ZrAuGa in F-43m, no. 216 was studied in GGA-PBEsol, where its bulk modulus equals 131 GPa.
As2SeSBr2 in Pm was studied in HSE06+D3, where its calculated band gap equals 1.71 eV.